{"compound": "Mg2CuGaSe4", "space_group": "Ama2", "method": "PET-MAD-S 1.6 (machine-learned potential)", "enthalpy of formation [eV atom⁻¹]": -0.98}
{"compound": "magnesium fluorotitanate", "space_group": "R-3", "method": "DFT (LDA)", "remark": "doubtful: it includes the strain energy of another functional's geometry", "enthalpy of formation [eV atom⁻¹]": -3.69}
{"compound": "Sr-Ni-Co-Sn compound SrNiCoSn2", "space_group": "P4/nmm", "method": "DFT (PBEsol)", "enthalpy of formation [eV atom⁻¹]": -0.32}
{"compound": "cesium cadmium arsenide (Cs4CdAs2)", "space_group": "R-3m", "method": "LAK", "remark": "doubtful: it includes the strain energy of another functional's geometry", "enthalpy of formation [eV atom⁻¹]": -0.54}
{"compound": "La3CuTiSe7", "space_group": "P63", "method": "PET-OMat-S (machine-learned potential)", "enthalpy of formation [eV atom⁻¹]": -1.58}
{"compound": "Ni2In-type MnFeGe", "method": "DFT (PBEsol)", "enthalpy of formation [eV atom⁻¹]": -0.14}
{"compound": "barium bismuth oxide (Ba2Bi2O5)", "space_group": "Ima2", "method": "DFT (PBEsol)", "enthalpy of formation [eV atom⁻¹]": -1.94}
{"compound": "tungsten vanadium oxide (WV2O6)", "space_group": "C2", "system": "spins ferromagnetic", "method": "DFT (LDA)", "remark": "doubtful: it includes the strain energy of another functional's geometry", "enthalpy of formation [eV atom⁻¹]": -2.24}
{"compound": "zinc(II) sulfide", "space_group": "P3m1", "method": "DFT (PBEsol)", "enthalpy of formation [eV atom⁻¹]": -0.81, "expt.": "ZnS (sphalerite, F-43m): formation enthalpy -205.98 kJ/mol (298.15 K)"}
{"compound": "Sn3Pb3C4Ge2", "space_group": "Pmm2", "method": "hybrid DFT (HSE06)", "remark": "doubtful: it includes the strain energy of another functional's geometry", "enthalpy of formation [eV atom⁻¹]": 1.00}
{"compound": "copper silicide (Cu6Si)", "space_group": "R-3m", "method": "r2SCAN+rVV10", "enthalpy of formation [eV atom⁻¹]": -0.02}
{"compound": "hafnium palladium nitride (Hf2PdN)", "space_group": "Cmcm", "method": "DFT (LDA)", "remark": "doubtful: it includes the strain energy of another functional's geometry", "enthalpy of formation [eV atom⁻¹]": -1.43}